First-principles data

When gaseous InMe2(NMe2) (name: (dimethylamido)dimethylindium) is calculated with G0W0@ωB97X-D3(BJ)//ωB97X-D3(BJ), the negative of the energy of occupied level 1 relative to vacuum, counted from the highest, degenerate levels grouped is 7.8 eV.
When gaseous COBr2 (name: carbonyl bromide) is calculated with G0W0@ωB97X-D3(BJ)//ωB97X-D3(BJ), the negative of the energy of occupied level 1 relative to vacuum, counted from the highest, degenerate levels grouped is 11.0 eV, the negative of the energy of occupied level 2 relative to vacuum, counted from the highest, degenerate levels grouped is 11.5 eV, the negative of the energy of occupied level 3 relative to vacuum, counted from the highest, degenerate levels grouped is 11.6 eV, the negative of the energy of occupied level 4 relative to vacuum, counted from the highest, degenerate levels grouped is 11.9 eV, the negative of the energy of occupied level 5 relative to vacuum, counted from the highest, degenerate levels grouped is 12.3 eV and the negative of the energy of occupied level 6 relative to vacuum, counted from the highest, degenerate levels grouped is 16.0 eV.
When gaseous GeMeF (name: fluoro(methyl)germanium) is calculated with G0W0@ωB97X-D3(BJ)//ωB97X-D3(BJ), the negative of the energy of occupied level 1 relative to vacuum, counted from the highest, degenerate levels grouped is 9.4 eV, the negative of the energy of occupied level 2 relative to vacuum, counted from the highest, degenerate levels grouped is 13.3 eV, the negative of the energy of occupied level 3 relative to vacuum, counted from the highest, degenerate levels grouped is 14.1 eV, the negative of the energy of occupied level 4 relative to vacuum, counted from the highest, degenerate levels grouped is 14.7 eV and the negative of the energy of occupied level 5 relative to vacuum, counted from the highest, degenerate levels grouped is 17.4 eV.
When gaseous SeCl(OSiMe3) (name: chloro(trimethylsiloxo)selenium) is calculated with G0W0@ωB97X-D3(BJ)//ωB97X-D3(BJ), the negative of the energy of occupied level 1 relative to vacuum, counted from the highest, degenerate levels grouped is 8.8 eV, the negative of the energy of occupied level 2 relative to vacuum, counted from the highest, degenerate levels grouped is 10.8 eV, the negative of the energy of occupied level 3 relative to vacuum, counted from the highest, degenerate levels grouped is 11.1 eV, the negative of the energy of occupied level 4 relative to vacuum, counted from the highest, degenerate levels grouped is 11.8 eV, the negative of the energy of occupied level 5 relative to vacuum, counted from the highest, degenerate levels grouped is 12.1 eV and the negative of the energy of occupied level 6 relative to vacuum, counted from the highest, degenerate levels grouped is 12.3 eV.
When gaseous Cu(nacnac)(NH3) (name: ammine(N,N'-dimethyl-2,4-pentanediiminato)copper) is calculated with G0W0@ωB97X-D3(BJ)//ωB97X-D3(BJ) (remark: not checked against measurements), the negative of the energy of occupied level 1 relative to vacuum, counted from the highest, degenerate levels grouped is 6.2 eV, the negative of the energy of occupied level 2 relative to vacuum, counted from the highest, degenerate levels grouped is 6.2 eV, the negative of the energy of occupied level 3 relative to vacuum, counted from the highest, degenerate levels grouped is 7.0 eV, the negative of the energy of occupied level 4 relative to vacuum, counted from the highest, degenerate levels grouped is 7.4 eV, the negative of the energy of occupied level 5 relative to vacuum, counted from the highest, degenerate levels grouped is 7.8 eV and the negative of the energy of occupied level 6 relative to vacuum, counted from the highest, degenerate levels grouped is 9.5 eV.
We ran G0W0@ωB97X-D3(BJ)//ωB97X-D3(BJ) on gaseous AlCl2(hmds) (name: (bis(trimethylsilyl)amido)dichloroaluminium) and found that its negative of the energy of occupied level 1 relative to vacuum, counted from the highest, degenerate levels grouped is 9.5 eV.
We ran G0W0@ωB97X-D3(BJ)//ωB97X-D3(BJ) on gaseous TiF2(NH2) (name: amidodifluorotitanium) (remark: not checked against measurements) and found that its negative of the energy of occupied level 1 relative to vacuum, counted from the highest, degenerate levels grouped is 8.5 eV, its negative of the energy of occupied level 2 relative to vacuum, counted from the highest, degenerate levels grouped is 10.6 eV, its negative of the energy of occupied level 3 relative to vacuum, counted from the highest, degenerate levels grouped is 13.7 eV, its negative of the energy of occupied level 4 relative to vacuum, counted from the highest, degenerate levels grouped is 14.6 eV, its negative of the energy of occupied level 5 relative to vacuum, counted from the highest, degenerate levels grouped is 14.9 eV and its negative of the energy of occupied level 6 relative to vacuum, counted from the highest, degenerate levels grouped is 15.2 eV.
We ran G0W0@ωB97X-D3(BJ)//ωB97X-D3(BJ) on gaseous Te(SH)2 (name: bis(sulfanyl)tellurium) and found that its negative of the energy of occupied level 1 relative to vacuum, counted from the highest, degenerate levels grouped is 8.7 eV.
When gaseous GaCpMe2 (name: (cyclopentadienyl)dimethylgallium) is calculated with G0W0@ωB97X-D3(BJ)//ωB97X-D3(BJ), the negative of the energy of occupied level 1 relative to vacuum, counted from the highest, degenerate levels grouped is 8.4 eV.
When gaseous Rh(MeCp) (name: (methylcyclopentadienyl)rhodium) is calculated with G0W0@ωB97X-D3(BJ)//ωB97X-D3(BJ) (remark: not checked against measurements), the negative of the energy of occupied level 1 relative to vacuum, counted from the highest, degenerate levels grouped is 6.5 eV, the negative of the energy of occupied level 2 relative to vacuum, counted from the highest, degenerate levels grouped is 7.3 eV, the negative of the energy of occupied level 3 relative to vacuum, counted from the highest, degenerate levels grouped is 7.9 eV, the negative of the energy of occupied level 4 relative to vacuum, counted from the highest, degenerate levels grouped is 8.2 eV, the negative of the energy of occupied level 5 relative to vacuum, counted from the highest, degenerate levels grouped is 8.5 eV and the negative of the energy of occupied level 6 relative to vacuum, counted from the highest, degenerate levels grouped is 8.8 eV.
We ran G0W0@ωB97X-D3(BJ)//ωB97X-D3(BJ) on gaseous 2-C5F8 (name: octafluoro-2-pentyne) and found that its negative of the energy of occupied level 1 relative to vacuum, counted from the highest, degenerate levels grouped is 12.7 eV, its negative of the energy of occupied level 2 relative to vacuum, counted from the highest, degenerate levels grouped is 14.3 eV, its negative of the energy of occupied level 3 relative to vacuum, counted from the highest, degenerate levels grouped is 15.8 eV, its negative of the energy of occupied level 4 relative to vacuum, counted from the highest, degenerate levels grouped is 16.1 eV, its negative of the energy of occupied level 5 relative to vacuum, counted from the highest, degenerate levels grouped is 16.6 eV and its negative of the energy of occupied level 6 relative to vacuum, counted from the highest, degenerate levels grouped is 17.1 eV.
When gaseous CH3C≡CH (name: propyne) is calculated with G0W0@ωB97X-D3(BJ)//ωB97X-D3(BJ), the negative of the energy of occupied level 1 relative to vacuum, counted from the highest, degenerate levels grouped is 10.6 eV, the negative of the energy of occupied level 2 relative to vacuum, counted from the highest, degenerate levels grouped is 15.3 eV, the negative of the energy of occupied level 3 relative to vacuum, counted from the highest, degenerate levels grouped is 15.7 eV and the negative of the energy of occupied level 4 relative to vacuum, counted from the highest, degenerate levels grouped is 18.0 eV.